- Tm5In3 in P63/mcm: r2SCAN density 8.96 g/cm³, energy above competing phases 15 meV/atom, states at Fermi level 1.09 per eV per atom